{"formula": "YO2", "sg": "I41/amd, tetragonal", "xc": "MACE-MPA-0 (machine-learned potential)", "relative energy E_rel (reference: C2/m structure) [meV/atom]": 399.2}